Simulation summary

dangling bond on a Ge atom back-bonded to three Ge atoms, with Cl added, near the interface between HfO2 and Ge(001), 0.4 Å into the Ge from interface 1, the upper (001) face of Ge against HfO2 by TASK (remark: one site in one model; shallow levels aren't counted; a lower structure may be missing) -> single stable charge state over the full range of E_F in the Ge gap 0.00 e